First-principles data

When ZB GaAs (+2% biaxial strain in the (110) plane, other dimensions held) is calculated with PBEsol, the lowest zone-center optical phonon frequency (negative if imaginary) is 246.7 cm⁻¹.

We ran PBEsol on HfZrN2 in No. 123 (+0.8% biaxial strain in the (001) plane) and found that its lowest zone-center optical phonon frequency (negative if imaginary) is 175.1 cm⁻¹.

We ran SevenNet-0 (machine-learned potential) on Ru2PtAgAl4 in No. 166 and found that its lowest zone-center optical phonon frequency (negative if imaginary) is 22.92 cm⁻¹.

When Pb3S2Se in No. 139 (+1% biaxial strain in the (001) plane, other dimensions held) is calculated with PET-OMat-S (machine-learned potential), the lowest zone-center optical phonon frequency (negative if imaginary) is -47.00 cm⁻¹.

When Sc3Si2N3O4 in No. 119 is calculated with SevenNet-0 (machine-learned potential), the lowest zone-center optical phonon frequency (negative if imaginary) is -175.0 cm⁻¹.

We ran PBE on In2AlP2As in No. 156 and found that its lowest zone-center optical phonon frequency (negative if imaginary) is 43.62 cm⁻¹.

We ran PBE on a 2D sheet of SnO (+2% biaxial strain in its plane) and found that its lowest zone-center optical phonon frequency (negative if imaginary) is 99.22 cm⁻¹.

When SrAg4PbO4 in No. 5 is calculated with PBE, the lowest zone-center optical phonon frequency (negative if imaginary) is 42.05 cm⁻¹.

When Ga3AlN3Sb in No. 25 is calculated with LDA, the lowest zone-center optical phonon frequency (negative if imaginary) is 42.09 cm⁻¹.

We ran PET-OMat-S (machine-learned potential) on NiRuAl6 in No. 187 and found that its lowest zone-center optical phonon frequency (negative if imaginary) is 94.18 cm⁻¹.

We ran PET-OMat-S (machine-learned potential) on HfWSi4 in No. 38 and found that its lowest zone-center optical phonon frequency (negative if imaginary) is 47.45 cm⁻¹.

We ran PBEsol on Ba3GeTe4 in No. 221 and found that its lowest zone-center optical phonon frequency (negative if imaginary) is -132.6 cm⁻¹.